With vdW-DF-C09, we obtain for Bi2RuFeO6 [R3] (remark: not the ground state) a magnetization M of 0.4 μB per atom.
With DFT-LDA, we obtain for ScMn2AlC [P4/mmm] (alternating spin-up and spin-down (001) planes) a magnetization M of 0.0 μB per atom.
Calculations on RbSrFe4As4 [C2/m] with rSCAN yield a magnetization M of 0.8 μB per atom.
Calculations on EuAuAs2 [Cmce] with PBE+U yield a magnetization M of 0.0 μB per atom.
With DFT (PBEsol), we obtain for MnRhCd2 [Fm-3m] a magnetization M of 0.9 μB per atom.
With DFT (PBEsol), we obtain for MnSi [F-43m] a magnetization M of 1.2 μB per atom. In the lab, MnSi (phase not stated) shows a saturation moment per atom of 0.2 μB (spontaneous moment).
With DFT-LDA, we obtain for FePS3 [C2/m] (+2.25% equibiaxial strain in (001)) a magnetization M of 0.8 μB per atom.
Calculations on Ge2FeVO6 [C2/c] with PBE+U yield a magnetization M of 0.0 μB per atom.